Simulation summary

[HSE06] HgP2 (Cm), (11-20) slab, 8.3 Å thick: computed bandgap energy = 0.00 eV
[TM] Ni2CuAl2 (P3m1) (remark: doubtful: it includes the strain energy of another functional's geometry): ΔHf = -0.28 eV/atom
[LDA] Tl6Cd2BiSb (Pm) (remark: doubtful: it includes the strain energy of another functional's geometry): alloy formation enthalpy from the P21/m parent compounds Tl3CdBi and Tl3CdSb = 1.775 meV per atom
[HSE06] V2IrC, (11-20) surface slab, approximately 7 Å thick, indexed in the ordered unit cell, with Ru on the outermost Ir sites: E_vac − EF = 3.94 eV